DFT results

[HSE06] Ca4In6O13 in Iba2: HSE06 minimum same-k energy spacing from the lowest conduction band to the next near the conduction band minimum (up to 5 eV) = 1.63 eV
[r²SCAN] SrAcRh in Pnma, (101) surface: workfunction = 2.41 eV
[r²SCAN] YIn3S6 in R3: magnetic moment per atom = 0.00 Bohr magnetons per atom
[r²SCAN] LaPd2Ga3 in P6/mmm, hexagonal: magnetic moment per atom = 0.00 Bohr magnetons per atom
[the study of doping limits (r²SCAN, against HSE06's band edges)] Na3Ca2BiO6 in Fddd, orthorhombic: n-type dopability limit below the conduction-band minimum (CBM) = 0.32 eV, p-type doping limit relative to the valence band maximum = 1.51 eV
[r²SCAN+U+rVV10] FeTa2S6 in C2/m, monoclinic (remark: the magnetic order is undecided): magnetic moment per atom = 0.00 Bohr magnetons per atom
[r²SCAN+rVV10] Hg5Te4S in Imm2, (152) surface: surface formation energy = 0.27 J/m^2
[r²SCAN+rVV10] Pb3Se4 in R-3m, rhombohedral, (11-23) surface: workfunction = 4.69 eV
[r²SCAN+rVV10] CsCu2Se3 in Cmcm, orthorhombic: elongation of the equilibrium crystal shape = 1.14, flatness of the equilibrium crystal shape = 1.262, mean surface energy of the equilibrium morphology = 0.34 J/m^2, formation energy of a 5 nm nanoparticle = -0.472 eV atom⁻¹, equilibrium crystal shape (ECS) sphericity Ψ = 0.91
[HSE06] SrCdO2 in R-3m, rhombohedral: calculated minimum direct energy gap = 3.71 eV
[r²SCAN] MnGa35N36 in Cm, monoclinic: formation enthalpy = -0.63 eV atom⁻¹
[r²SCAN] SrCu9Si2 in I41/amd, tetragonal, (211) surface: surface formation energy = 1.41 J/m^2
[r²SCAN] Fe5Co in Cmmm, orthorhombic, (010) surface: surface formation energy = 2.60 J/m^2
[r²SCAN] Rb2BaOsO6 in C2/m, monoclinic: mass density = 5.60 g/cm3, energy above the convex hull of competing phases = 4 meV/atom, cohesive energy of the solid = 4.66 eV atom⁻¹
[r²SCAN+U] Sr4MnTi3O12 in Im-3m, cubic: bulk modulus B = 189 GPa
[r²SCAN] RuRh5 in Cmmm, orthorhombic: mass density = 12.46 g/cm3, energy above the convex hull of competing phases = 13 meV/atom, cohesive energy of the solid = 5.57 eV atom⁻¹, DOS at the Fermi level = 1.10 per eV per atom